According to vdW-DF2, N2 adsorbed on bare Rh(111) (coverage 1.01 per nm², intact) has a shortest bond from adsorbate N to surface Rh of 2.00 Å.